Calculated properties

Crystal & Symmetry & System & Method & Result \\
\hline
Ba5SrAu5 & C2/m & (001) surface, ending in half a plane of Ba over BaAu & r²SCAN & outer atoms move out from slab middle (Ba) -0.18 Å \\
manganese aluminum & #51 & (001) surface, terminated by Al over 2 Mn & r²SCAN & outer atoms move out from slab middle (Al) 0.10 Å \\
Ca2NiSn2 & #12 & (20-1) surface, terminated by Ca over Ca and Sn & r²SCAN & outer atoms move out from slab middle (Ca) -0.16 Å \\
La2Pd2Bi & #127 & (100) surface, terminated by half a plane of Bi over Pd & r2SCAN+rVV10 & outer atoms move out from slab middle (Bi) -0.27 Å \\
Y3CuSiS7 & #173 & (11-20) surface, terminated by Y (out of YS) over Y, S (out of YS) and S & r²SCAN & outer atoms move out from slab middle (Y) -0.62 Å \\
Zr8C2N3 & #12 & (110) surface, terminated by 2 Zr over CN & r²SCAN & outer atoms move out from slab middle (Zr) -0.18 Å \\
delafossite AgScO2 & - & (01-12) surface, terminated by O over AgSc & r²SCAN & outer atoms move out from slab middle (O) -0.12 Å \\
β-tantalum metal & #136 & (100) surface, terminated by Ta over 2 Ta & r²SCAN & outer atoms move out from slab middle (Ta) -0.14 Å \\